Calculated properties

Formula	System	Functional	Remark	Result
W(110) with an adlayer of C atoms	1.14 nm² surface supercell	rev-vdW-DF2	the surface itself rearranges; lies above a mixture of thinner and denser layers in rev-vdW-DF2	average formation energy per adsorbate at a coverage of 8.8 nm⁻², relative to gas-phase CH4 and H2 0.96 eV; average formation energy per adsorbate at a coverage of 9.7 nm⁻², relative to gas-phase CH4 and H2 0.98 eV
gas-phase reaction TeEt2 + HF → TeEtF + C2H6	-	PBE0-D3(BJ)	-	size of the imaginary frequency along the reaction coordinate at the transition state 870 cm⁻¹; transition-state F-H bond length (bond being broken) 1.366 Å; transition-state Te-C bond length (bond being broken) 2.553 Å; r‡(C···H), forming 1.243 Å; r‡(Te···F), forming 2.248 Å
gaseous RhH(chd)⁻	doublet, anion of: (1,3-cyclohexadiene)hydridorhodium	ωB97X-D3(BJ)	-	r(Rh-H) (center to ligand) 1.682 Å; distance from the Rh centre to the nearest ligand C atom 2.150 Å; longest Rh–C distance from the central atom to a ligand 2.156 Å; H-Rh-chd angle 146 degrees
amorphous oxide of In and Zn in the atomic ratio 1:5	Zn atom (bonded to 4 O; 3.55 Å from the defect) at an O vacancy (charge 0; the missing O was bonded to 1 In and 4 Zn; nearest metals Zn at 1.7 Å, Zn at 1.7 Å, In at 2.3 Å, Zn at 2.3 Å and Zn at 2.4 Å)	DFT (r2SCAN)	not checked against measurements; a learned potential made the glass; it may ionize in a larger cell; with the core hole its sign may differ	Zn 1s binding energy shift in the initial-state approximation, relative to the Zn mean in the pristine film -0.01 eV; initial-state contribution to the Zn 1s binding energy shift, referenced to the same atom with no defect present -0.03 eV
the reaction CHC(O)O* → CO2* + CH* on Rh(111)	-	rev-vdW-DF2	this method missed its lab check	activation barrier relative to the adsorbed reactant 0.37 eV
wurtzite AlN with Nd on 8.33% of the cation sites	stress-free, one quasi-random Al44Nd4N48 cell	DFT (r2SCAN)	the same calculation in r2SCAN+rVV10 missed its lab check	thickness-mode electromechanical coupling coefficient kt² 6.3 %
hydroxylated hexagonal La2O3(0001) (10.0 OH/nm²)	1.20 nm² surface unit cell	HSE06-D3(BJ)//r2SCAN+rVV10	the slab has a lower form; the surface has many forms, and lower ones may exist	HOMO level of the slab relative to vacuum -5.22 eV; lowest unoccupied eigenvalue of the slab, aligned to the vacuum level -0.83 eV
amorphous Ga-Zn oxide (Ga:Zn = 1:1)	O atom (bonded to 3 Ga at 1.84 to 1.90 Å), defect-free, quenched sample 1	LAK on r2SCAN geometries	such values missed their lab check; a learned potential made the glass	¹⁷O quadrupolar coupling constant C_Q 5.91 MHz